Computed values

crystal, case, theory, result
product complex for the gas-phase ligand-exchange reaction ScCl3 + SiH2I2 → ScCl2I + SiH2ClI, singlet, ωB97X-D3(BJ), entropy relative to the separated reactants at 298 K and 1 bar -156.2 J/(mol K); Σq_Hirshfeld (atoms of reactant 1) -0.05 e
product complex of the gas-phase abstraction TaH3Cp2 + OH → TaH2Cp2 + H2O, doublet, ωB97X-D3(BJ), entropy relative to the separated reactants at 298 K and 1 bar -106.5 J/(mol K); Σq_Hirshfeld (atoms of reactant 1) 0.18 e; fragment spin population of reactant 1 0.99
reactant complex of the gas-phase abstraction Ni(EtCp)2 + H → Ni(cyclo[C(CH2CH2)CHCHCHCH])(EtCp) + H2, doublet, ωB97X-D3(BJ), entropy relative to the separated reactants at 298 K and 1 bar -117.7 J/(mol K); additional inter-reactant Ni–H bond distance 1.43 Å; Ni-H MBO (additional reactant–reactant bond) 0.88; Σq_Hirshfeld (atoms of reactant 1) 0.03 e; fragment spin population of reactant 1 1.04
reactant-complex minimum on the gas-phase potential energy surface for the oxidative addition Pt(PF3)3 + Si2H6 → Pt(SiH3)2(PF3)3, singlet, ωB97X-D3(BJ), entropy relative to the separated reactants at 298 K and 1 bar -163.1 J/(mol K); additional inter-reactant Pt–H bond distance 1.67 Å; Pt-H MBO (additional reactant–reactant bond) 0.46; Σq_Hirshfeld (atoms of reactant 1) 0.13 e
intermediate in the gas-phase exchange of ligands between BBr3 and BH3 to give BHBr2 and BH2Br, "singlet, with both the old and the new bonds", ωB97X-D3(BJ), entropy relative to the separated reactants at 298 K and 1 bar -141.2 J/(mol K); boron–boron distance for the additional bond joining the two reactants 2.02 Å; B–B Mayer bond order (additional bond between the reactants) 0.25; Σq_Hirshfeld (atoms of reactant 1) 0.04 e
intermediate of the gas-phase silylation Ir(acac)(cod) + Si2H6 → Ir(SiH3)(cod) + SiH3OC(CH3)(CHC(CH3)(O)), "singlet, whose only reacting bonds are the old Ir-O and the new Ir-Si; acac: acetylacetonate, cod: 1,5-cyclooctadiene", ωB97X-D3(BJ), entropy relative to the separated reactants at 298 K and 1 bar -176.0 J/(mol K); additional inter-reactant Ir–Si bond distance 2.36 Å; Ir-Si MBO (additional reactant–reactant bond) 0.93; Σq_Hirshfeld (atoms of reactant 1) 0.24 e
an intermediate of the gas-phase ligand exchange Ni(CH2CHCH2)2 + SiH2Cl2 → Ni(CH2CHCH2)Cl + SiH2ClCH2CHCH2, "singlet, whose only reacting bonds are the old Ni-C and the new Ni-Cl and the new Si-C, off the path", ωB97X-D3(BJ), entropy relative to the separated reactants at 298 K and 1 bar -164.5 J/(mol K); additional inter-reactant Ni–Si bond distance 2.25 Å; Ni-Si MBO (additional reactant–reactant bond) 0.56; Σq_Hirshfeld (atoms of reactant 1) 0.30 e
the reactant complex of the gas-phase reaction MoO2Br2 + SiF(OH)(OSiH3)2 → MoO2(OSiF(OSiH3)2)Br + HBr, singlet; second reactant: a molecular model of a silanol beside a fluoride; surface modeled: silica, ωB97X-D3(BJ), entropy relative to the separated reactants at 298 K and 1 bar -209.9 J/(mol K); Σq_Hirshfeld (atoms of reactant 1) -0.01 e